Calculated properties

the reaction SiH3CH3* → SiH2CH3* + H* on Co/Si-terminated CoSi(100) precovered with 8.5 Cl per nm², 1.17 nm² cell
functional: optB88-vdW//rev-vdW-DF2
remark: not checked against measurements; the surface itself rearranges; the layer rearranges into a higher form than its reference, and a lower one may exist
reaction energy with each species adsorbed separately: 0.67 eV

hydroxylated α-cristobalite SiO2(101) (single silanols, 4.9 OH/nm²), O atom (in C6H15O6Si; bonded to H and O; accepting an H bond from O, donating an H bond to O) of the adsorbed product of the step O-Si(OEt)3* + O3 → O-Si(OEt)2(OCHMe-OOOH)* (earlier: Si(OEt)4 binds at O-H and loses OEt as EtOH), adsorbed at a surface density of 0.61 × 10¹⁴ per cm²
functional: r2SCAN ΔSCF on r2SCAN+rVV10 geometries
remark: its lab check passed, but had no case like this; the product may have lower forms; less sure, as electrons probably drifted into a level that the hole pulls down
binding energy E_b of the oxygen 1s level with respect to the vacuum level of the surface without adsorbates (calibrated to one measured line): 540.16 eV
O 1s core-level shift with respect to the substrate line: 2.19 eV
relaxation contribution to the O 1s chemical shift with respect to the substrate peak: -0.05 eV

near-interface Ga_Si in the SiO2/Si3N4 system, layer: amorphous SiO2, distance from interface 2: 1.1 Å, bonded atoms: 1 N + 3 O
functional: HSE06
remark: one site in one model; this method missed its lab check
energy of the vertical 0 → -1 charge transition level measured from the valence band edge of amorphous Si3N4: 1.15 eV
energy gained by relaxing the defect in charge state -1 from the geometry of charge state 0: 1.03 eV
mass-weighted distortion ΔQ (0/-1): 1.9 amu^½ Å

bare Pt(111) surface, ordered monolayer of the alcohol C8H18O (R-OH → RO* + ½ H2, R = octyl), packing density 3.75 molecules/nm², 1 per supercell
functional: rev-vdW-DF2
remark: this kind of calculation missed its lab check
monolayer thickness (top atom of the uncoated surface to top atom of the molecules, excluding H): 8.3 Å